DFT results

Formula	Symmetry	Theory	Remark	Result
Hf2ZrSiSe8	P-42m	DFT-PBEsol	-	minimum optical phonon frequency ω_min at the Γ point (imaginary modes negative) 36.17 cm-1; strong-absorption edge at α = 10 × 10⁴ cm⁻¹ 0.747 eV; reflectivity at 589 nm 40.54 %; n(589 nm) 3.856; extinction coefficient at 589 nm 1.536; n(193 nm) 1.459
In3Ca	Pm-3m	DFT (r2SCAN)	-	ΔEf -0.40 eV/atom
Ti3HfN2	P4mm	DFT-PBEsol	-	computed VBM–CBM gap 0.00 eV
Zn3CoMg2	R-3m	r2SCAN+rVV10	-	computed VBM–CBM gap 0.00 eV
Sn3Ni4Ti	I4/mmm	BEEF-vdW	-	ΔEf -0.21 eV/atom
PdSBr	C2/m	rev-vdW-DF2	-	atomic volume 22.9 Å^3/atom
Sn2Cu3Ag3	R3m	PET-OMat-S (machine-learned potential)	without LO-TO splitting	maximum zone-center phonon frequency (no LO-TO splitting) 157 cm-1
molybdenum trisulfide (MoS3)	P-42_1m	hybrid DFT (HSE06)	-	computed VBM–CBM gap 0.00 eV